First-principles data

monoclinic HfO2 (P21/c), Nb on Hf's site next to Si on Hf's site, charge +1 by DFT-r2SCAN -> QTAIM charge of a single Hf atom 2.9 Å away from the defect centre 2.67 e, QTAIM charge of a single O atom 3.1 Å away from the defect centre -1.24 e, QTAIM charge of a single O atom 3.3 Å away from the defect centre -1.30 e, QTAIM charge of a single O atom 3.5 Å away from the defect centre -1.47 e, QTAIM charge of a single O atom 3.6 Å away from the defect centre -1.26 e, QTAIM charge of a single O atom 3.8 Å away from the defect centre -1.25 e